First-principles data

DD-RSH-CAM predicts that the point defect Hf_{Zn} in cubic ZnTe (F-43m) has a r_min(Hf–Zn), charge state q = -1 of 2.70 Å, a distance of the Hf atom from the lattice site, charge -1 of 0.30 Å, a r_min(Hf–Te), charge state q = -2 of 2.66 Å and a distance of the Hf atom from the lattice site, charge -2 of 0.65 Å.